With GGA-PBEsol, we obtain for wz-AlN:Ca,Ti with 8.33% Ca and 8.33% Ti as percentages of all cation sites ((0001) film, -2% biaxial strain, one Al<sub>40</sub>Ca<sub>4</sub>Ti<sub>4</sub>N<sub>48</sub> SQS, single-domain) (remark: the same calculation in r2SCAN+rVV10 missed its lab check) an effective piezoelectric coefficient d<sub>33</sub>,f of a clamped film along the film normal of 4.14 pm/V.
With r2SCAN+rVV10, we obtain for wz-GaN:Mg,Si with 8.33% Mg and 8.33% Si as percentages of all cation sites ((0001) film, -2% biaxial strain, one Ga<sub>40</sub>Mg<sub>4</sub>Si<sub>4</sub>N<sub>48</sub> SQS, single-domain) (remark: this method missed its lab check) an effective piezoelectric coefficient d<sub>33</sub>,f of a clamped film along the film normal of 1.34 pm/V.
With GGA-PBEsol, we obtain for polar orthorhombic (Pca21) HfO2 with Sr on 6.25% of the cation sites and compensating vacancies on 3.12% of the O sites ((001) film at 0% biaxial strain, one quasi-random Hf30Sr2O62 cell, single domain, axis 1 the long one and 3 along the polarization as counted from fluorite) (remark: not checked against measurements) an effective piezoelectric coefficient d<sub>33</sub>,f of a clamped film along the film normal of -3.75 pm/V.
Calculations on Hf<sub>0.5</sub>Zr<sub>0.5</sub>O<sub>2</sub>:Ca (Pca2₁, 3.12% cation-site substitution, 1.56% of O sites vacant for charge balance) (film orientation (001), biaxial strain +3%, alloy model: one Zr<sub>16</sub>Hf<sub>15</sub>CaO<sub>63</sub> SQS, domain state: single, tensor axes: 1 = long axis, 3 = P direction from the fluorite reference) with DFT-LDA (remark: not checked against measurements) yield an effective piezoelectric coefficient d<sub>33</sub>,f of a clamped film along the film normal of -7.11 pm/V.
Calculations on polar orthorhombic (Pca21) Hf0.5Zr0.5O2 ((011) film at +2% biaxial strain, one quasi-random Hf16Zr16O64 cell, single domain, axis 1 the long one and 3 along the polarization as counted from fluorite) with r²SCAN (remark: not checked against measurements) yield an effective piezoelectric coefficient d<sub>33</sub>,f of a clamped film along the film normal of -3.19 pm/V.
Calculations on Ce-substituted Pca2₁ Hf<sub>0.5</sub>Zr<sub>0.5</sub>O<sub>2</sub>, 6.25% of cation sites (film orientation (111), biaxial strain +3%, alloy model: one Hf<sub>15</sub>Zr<sub>15</sub>Ce<sub>2</sub>O<sub>64</sub> SQS, domain state: single, tensor axes: 1 = long axis, 3 = P direction from the fluorite reference) with DFT-LDA (remark: not checked against measurements) yield an effective piezoelectric coefficient d<sub>33</sub>,f of a clamped film along the film normal of 0.47 pm/V.
Calculations on polar orthorhombic (Pca2_1) HfO<sub>2</sub>, Si on 6.25% of cation sites, dopants filling adjacent cation planes in turn, planes normal to the polar phase's c axis (fully relaxed (zero stress), Hf<sub>30</sub>Si<sub>2</sub>O<sub>64</sub> supercell, single ferroelectric domain, Voigt axes 1 ∥ long lattice vector and 3 ∥ P counted from fluorite) with r²SCAN (remark: not checked against measurements) yield a d33,f (clamped film, along c) of -3.58 pm/V.
With GGA-PBEsol, we obtain for wurtzite GaN with Zn on 8.33% of the cation sites and Si on 8.33% of the cation sites ((0001) film at -2% biaxial strain, one quasi-random Ga40Zn4Si4N48 cell, single domain) (remark: the same calculation in r2SCAN+rVV10 missed its lab check) an effective piezoelectric coefficient d<sub>33</sub>,f of a clamped film along the film normal of 1.19 pm/V.
With GGA-PBEsol, we obtain for Hf<sub>0.5</sub>Zr<sub>0.5</sub>O<sub>2</sub>:Sr (Pca2₁, 3.12% cation-site substitution, 1.56% of O sites vacant for charge balance) (film orientation (001), biaxial strain -2%, alloy model: one Zr<sub>16</sub>Hf<sub>15</sub>SrO<sub>63</sub> SQS, domain state: single, tensor axes: 1 = long axis, 3 = P direction from the fluorite reference) (remark: not checked against measurements) an effective piezoelectric coefficient d<sub>33</sub>,f of a clamped film along the film normal of -2.25 pm/V.
Calculations on wurtzite Al<sub>0.75</sub>Sc<sub>0.25</sub>N doped with 16.7% Y on the cation sites ((0001) film, +3% biaxial strain, one Al<sub>28</sub>Sc<sub>12</sub>Y<sub>8</sub>N<sub>48</sub> SQS, single-domain) with DFT-LDA (remark: the same calculation in r2SCAN+rVV10 missed its lab check) yield an effective piezoelectric coefficient d<sub>33</sub>,f of a clamped film along the film normal of 32.46 pm/V.
With DFT-LDA, we obtain for wurtzite AlN with B on 16.7% of the cation sites ((0001) film at -1% biaxial strain, one quasi-random Al40B8N48 cell, single domain) (remark: the same calculation in r2SCAN+rVV10 missed its lab check; functionals disagree widely) an effective piezoelectric coefficient d<sub>33</sub>,f of a clamped film along the film normal of 2.73 pm/V.
With GGA-PBEsol, we obtain for polar orthorhombic (Pca21) Hf0.5Zr0.5O2 with La on 6.25% of the cation sites and compensating vacancies on 1.56% of the O sites ((001) film at -1% biaxial strain, one quasi-random Hf15Zr15La2O63 cell, single domain, axis 1 the long one and 3 along the polarization as counted from fluorite) (remark: not checked against measurements) an effective piezoelectric coefficient d<sub>33</sub>,f of a clamped film along the film normal of -3.41 pm/V.